Computed values

PbBiO2Cl [No. 63] by HSE06+D3 -> enthalpy of formation -1.32 eV atom⁻¹
Li2WSe4 [No. 121] by r2SCAN -> enthalpy of formation -0.76 eV atom⁻¹